{"formula": "clean Ru(0001) surface", "case": "(2,4-dimethylpentadienyl)(ethylcyclopentadienyl)ruthenium adsorbed on a full inhibitor layer of 3-hexyne (bound by hexyne → C6H9* + ½ H2; 3.2 per nm²), less one molecule per cell,, 1.57 nm² cell", "xc": "rev-vdW-DF2//r2SCAN+rVV10", "remark": "not checked against measurements", "non-dissociative adsorption energy (negative if bound) [eV]": -0.54}
{"formula": "bare Cu(111)", "case": "tetrakis(dimethylamido)hafnium adsorbed on a full inhibitor layer of pivalic acid (bound by tBuCOOH → C5H9O2* + ½ H2; 3.4 per nm²), less one molecule per cell,, 1.48 nm² cell", "xc": "r2SCAN+rVV10", "remark": "not checked against measurements; the inhibitors move aside, over an unknown barrier", "non-dissociative adsorption energy (negative if bound) [eV]": -1.83}
{"formula": "clean W(110) surface", "case": "MoCl5 adsorbed on a full inhibitor layer of butyl(dimethylamino)dimethylsilane (bound by SiMe2(nBu)(NMe2) → SiC8H20N* + ½ H2; 2.0 per nm²), 1.48 nm² cell", "xc": "r2SCAN+rVV10", "remark": "not checked against measurements; the inhibitors move aside, over an unknown barrier", "non-dissociative adsorption energy (negative if bound) [eV]": -5.84}
{"formula": "TiN(111) ending in a complete oxygen layer at the would-be nitrogen sites, with every third O atom bonded to H", "case": "tetrakis(dimethylamido)hafnium adsorbed on a full inhibitor layer of trimethoxy(propyl)silane (bound by Si(nPr)(OMe)3 + H* → SiC5H13O2* + CH4O; 1.8 per nm²), 1.62 nm² cell", "xc": "r2SCAN+rVV10", "remark": "not checked against measurements", "non-dissociative adsorption energy (negative if bound) [eV]": -0.99}
{"formula": "dehydrated surface of amorphous SiO2 bearing strained, exposed Si centers and 1.4 free OH groups per square nanometer", "case": "MoCl5 adsorbed on a full inhibitor layer of aniline (bound by aniline → C6H6N* + H*; 1.4 per nm²), less one molecule per cell,, 1.45 nm² cell", "xc": "optB88-vdW//r2SCAN+rVV10", "remark": "not checked against measurements; one patch of a glass that a learned potential made; the slab has a lower form", "non-dissociative adsorption energy (negative if bound) [eV]": -1.01}
{"formula": "bare Mo(110)", "case": "MoO2Cl2 adsorbed on a full inhibitor layer of phenol (bound by phenol → C6H5O* + ½ H2; 2.6 per nm²), 1.54 nm² cell", "xc": "rev-vdW-DF2//r2SCAN+rVV10", "remark": "not checked against measurements", "non-dissociative adsorption energy (negative if bound) [eV]": -0.62}
{"formula": "chlorinated (-111) face of monoclinic-phase HfO2 with 2.3 singly coordinated and 6.9 bridging Cl ligands per nm²", "case": "MoOCl4 adsorbed, 1.31 nm² cell", "xc": "optB88-vdW//r2SCAN+rVV10", "remark": "not checked against measurements; includes the strain of a crowded layer", "non-dissociative adsorption energy (negative if bound) [eV]": -0.71}
{"formula": "NH2/NH-terminated amorphous Si3N4 (4.3 NH2/nm², 4.3 NH/nm²)", "case": "(cyclopentadienyl)tris(dimethylamido)hafnium adsorbed on a full inhibitor layer of methanesulfonic acid (bound by MeSO3H + NH2* → CH3SO3* + NH3; 3.4 per nm²), less one molecule per cell,, 1.16 nm² cell", "xc": "rev-vdW-DF2//r2SCAN+rVV10", "remark": "not checked against measurements; one patch of a glass that a learned potential made; the slab has a lower form", "non-dissociative adsorption energy (negative if bound) [eV]": -0.86}
{"formula": "clean Co(0001) surface", "case": "tricarbonyl(trimethylenemethane)ruthenium adsorbed on a full inhibitor layer of acetic acid (bound by AcOH → C2H3O2* + ½ H2; 6.8 per nm²), 1.47 nm² cell", "xc": "r2SCAN+rVV10", "remark": "not checked against measurements", "non-dissociative adsorption energy (negative if bound) [eV]": -0.33}